SiH(NMe2)3 adsorbed on bare W(110), undissociated, 0.88 molecules/nm² | r2SCAN+rVV10 (remark: at best metastable, as a reacted form is lower in r2SCAN+rVV10) | shortest N-W bond length between adsorbate and surface: 2.27 Å | maximum adsorption-induced Si–N bond length change: 0.152 Å | maximum adsorption-induced Si–H bond length change: 0.045 Å | maximum adsorption-induced C–N bond length change: 0.034 Å
NH$_{3}$ molecule adsorbed on the bare (001) facet of W$_{2}$N in the tetragonal β-Mo$_{2}$N structure, undissociated, 0.68 molecules/nm² | rev-vdW-DF2 (remark: the surface is metastable, as it has a lower form) | shortest N-W bond length between adsorbate and surface: 2.25 Å
pyridine adsorbed on bare monoclinic WO3(001), coverage 0.92 per nm², intact | r2SCAN+rVV10 | shortest N-W bond length between adsorbate and surface: 2.35 Å
NH3 adsorbed on bare WC(0001), ending in W, coverage 1.14 per nm², intact | RPBE | shortest N-W bond length between adsorbate and surface: 2.33 Å